Computed values

In the lab, In0.2Ga0.8N (alloy, P63mc) shows a band gap of 2.4 eV (film, 298 K, n-type, corrected for Fermi energy using interpolated electron mass, resonant Raman scattering).
Q: What does r2SCAN+rVV10 give for ordered In₀.₂Ga₀.₈N [Cm, no. 8] (external pressure of 6 GPa)?
A: The calculated band gap is 1.52 eV.

In the lab, Cr2B (tetragonal, I4/mcm) at ambient pressure shows a band gap of 0 eV (metallic, no gap).
Q: What does hybrid DFT (HSE06) give for tetragonal Cr₂B (external pressure of 3 GPa)?
A: The calculated band gap is 0.00 eV.

Q: What does DFT (PBEsol) give for Mg₂Pd₅Ag₃Au₂ [Cm, no. 8] (external pressure of 5 GPa)?
A: The calculated band gap is 0.00 eV.

Task: estimate the hybrid DFT (HSE06) result for ReNi₅Al [P4/mmm, no. 123].
Answer: calculated band gap 0.00 eV

Q: What does PBEsol+SOC give for UFeAl [P-62m] (remark: doubtful)?
A: The calculated band gap is 0.00 eV.

Q: What does CAM-B3LYP give for CdZn₂S₂Se [R3m, no. 160]?
A: The calculated band gap is 4.64 eV.

Q: What does hybrid DFT (HSE06) give for AgScSe₂ [P4₂/m, no. 84]?
A: The calculated band gap is 3.29 eV.

Q: What does DFT (r2SCAN) give for PtNiSi₂ [Pm, no. 6] (-1.6% (001) biaxial strain)?
A: The calculated band gap is 0.00 eV.